## Fe9NiPd2 (P4/mmm)
MACE-MPA-0 (machine-learned potential) results
bulk modulus: 178 GPa

## TlGaPAs (Pmm2, no. 25), -1% uniaxial strain parallel to [001]
PBEsol results
lattice constant a: 4.095 Å
lattice constant b: 4.137 Å
lattice constant c: 5.825 Å
density: 6.394 g/cm³
mean distance to the nearest neighbour: 2.464 Å
shortest distance from Ga to its first shell of neighbours: 2.404 Å

## ordered Sn0.5Ge0.5O2 (Cmmm, no. 65), +3% uniaxial strain parallel to [001]
PET-MAD-S 1.6 (machine-learned potential) results
volume: 10.8 Å³/atom

## hexagonal cadmium selenide
GLLB-SC results
calculated band gap: 1.46 eV
measured: band gap = 1.7 eV (bulk)

## TaNb2SbO10 (Pm)
r2SCAN results
volume: 13.8 Å³/atom

## ordered Hf0.5Zr0.5 (R-3m, no. 166)
PBEsol results
formation energy: 0.06 eV/atom

## ordered AlP0.5As0.5 (P-4m2, no. 115), strained +3.6% in shear between [100] and [001]
LDA results
lowest optical phonon at the zone centre (negative if imaginary): 118.8 cm⁻¹

## Pb3HfSn2S9 (Cmmm, no. 65)
PBEsol results
formation energy: -0.44 eV/atom

## wurtzite SiGe (P63mc)
r2SCAN results
volume: 21.3 Å³/atom

## Sn2HfRuO6 (C2/m)
PBEsol results
net magnetic moment: 0.19 μB/atom

## ScInO3 (R32)
RPBE results
mean electron effective mass: 0.35 m_e

## Pd2Ge (P6_3/mmc, no. 194), under an applied pressure of 7.5 GPa
rSCAN results
density of states within about 0.2 eV of the Fermi level: 0.435 states/eV per atom

## ordered W0.75Mo0.25Si2 (P2/m, no. 10), -3% isotropic strain within the (010) plane
r2SCAN results
longest distance from Mo to its first shell of neighbours: 2.615 Å
strain normal to the (010) plane: 1.024 %

## Ta3Si5 (Pmmm, no. 47), in the Ta3Ge5 lattice
PBE results
density of states within about 0.2 eV of the Fermi level: 0.453 states/eV per atom

## MgCd2CoO4 (P3m1, no. 156)
PBEsol results
remark: not the ground state
net magnetic moment: 0.39 μB/atom

## scandium nitride (ScN) (P6_3/mmc, no. 194)
vdW-DF-cx results
hole mass (harmonic mean over directions): 0.333 m_e